First-principles data

Task: estimate the r²SCAN result for CoTa [Pm-3m].
Answer: mean energy for a set of vacant lattice sites 2.43 eV